Calculated properties

When Cu substituting for Ni in CaNi2Zn3 in P6/mmm (1 in 12) is calculated with N12 (remark: doubtful: it includes the strain energy of another functional's geometry), the substitution energy is 0.4 eV.

We ran optB86b-vdW on As incorporated on the O sublattice in AgNCO in P2$_{1}$/m, monoclinic (1 out of 8) (remark: doubtful: it includes the strain energy of another functional's geometry) and found that its substitution energy is 1.9 eV.

We ran AM05 on Co incorporated on the Rh sublattice (9-fold site) in Rh$_{2}$Al$_{5}$ in P6$_{3}$/mmc, hexagonal (1 out of 8) (remark: doubtful: it includes the strain energy of another functional's geometry) and found that its substitution energy is 0.7 eV.

When Al incorporated on the Sn sublattice (next to 3 Se and 3 Te) in Pb$_{5}$Sn$_{2}$Se$_{2}$Te$_{5}$ in Cm, monoclinic (1 out of 6) is calculated with PBEsol, the substitution energy is 0.4 eV.